Simulation summary

TaPd4Au4 in I4/mmm by DFT-r2SCAN -> cell volume per atom 16.2 Å3/atom